crystal  system  theory  remark  harm. freq. [1/cm]
hydroxylated (101) face of α-cristobalite SiO$_2$ with 4.9 OH nm⁻² present as single silanols  band of the antisymmetric Hf-Cl stretch of Cl bonded to Hf (one mode per cell) at the reacting site after the step Ge-O-H* + HfCl4 → Ge-O-HfCl3* + HCl (earlier: GeCl4 binds at O-H and loses Cl as HCl, then H2O replaces the grafted group's Cl with OH, releasing HCl (three times)), computational cell 1.6 nm² in area  DFT-PBEsol  such values missed their lab check in r2SCAN+rVV10; the product may have lower forms; less sure, as it couples to atoms that were held  303